Calculated properties

At the PBE+U level, Na2MnSiO5 (P4/nmm) shows a maximum atom-resolved spin moment of 3.010 Bohr magnetons.
At the DFT-PBEsol level, MnCl2 (P-3m1) (keeping the TiCl2 lattice) shows a maximum atom-resolved spin moment of 4.393 Bohr magnetons.
Experiment gives unstrained RbNiCl3 (P63/mmc) an ordered moment of 1.6 μB (for Ni, extrapolated to 0 K). At the DFT-r2SCAN level, hexagonal perovskite RbNiCl3 (under biaxial strain of -2.25% in the (0001) plane, other dimensions fixed) shows a maximum atom-resolved spin moment of 1.592 Bohr magnetons, an E_strained − E_unstrained of 4.326 meV atom⁻¹ and a direction-averaged in-plane stress σip (positive for tension) of -1.337 GPa.
According to HSE03, Bi2FeAlO6 (C2/m) (under an applied pressure of 8 GPa) (remark: doubtful: the k-mesh, or the interpolation on it, may be too coarse) has a maximum atom-resolved spin moment of 1.847 Bohr magnetons.
According to SCAN, MnSe (R-3m) has a maximum atom-resolved spin moment of 4.344 Bohr magnetons.
According to PBE+U, RbK2Cr8O17 (Cm) has a maximum atom-resolved spin moment of 2.810 Bohr magnetons.
According to DFT-PBE, Mn2SSe (R-3m) (ferromagnetic (0001) sheets with alternating magnetization) has a maximum atom-resolved spin moment of 4.072 Bohr magnetons and an energy relative to the FM-initialized state of -136.2 meV per Mn atom.
According to DFT-PBEsol, MnVAs2Br2 (Pm) (+1.5% shear, axes [010] and [001]) has a maximum atom-resolved spin moment of 2.952 Bohr magnetons, an E_strained − E_unstrained of 0.438 meV atom⁻¹ and a shearing stress of 0.465 GPa.
According to DFT-HSE06, Al2RuFeO6 (C2/m) has a maximum atom-resolved spin moment of 3.762 Bohr magnetons.
At the PBE+U level, K3Ni2Nb3O12 (P31m) shows a maximum atom-resolved spin moment of 1.780 Bohr magnetons.
According to DFT-r2SCAN, CoZnIrO4 (P4_122) has a maximum atom-resolved spin moment of 2.710 Bohr magnetons.
According to DFT (LDA), WTiV2O8 (Cmmm) has a maximum atom-resolved spin moment of 1.117 Bohr magnetons.